Simulation summary

crystal, symmetry, theory, result
ZrNbRu2, "P4/mmm, no. 123", DFT (r2SCAN), saturation magnetic polarisation Js 0.061 T; electron spin polarisation at εF 49 %
NdHo3S6, "P2_1/m, no. 11", DFT (r2SCAN), effective mass of electrons 0.72 mₑ
Mn3Au4, "I4/mmm, no. 139", DFT (r2SCAN), highest spin moment in any atom-centred sphere 4.17 μB
Rb2CoPu3O12, "R-3m, no. 166", DFT (r2SCAN), average volume per atom 16.2 Å³ per atom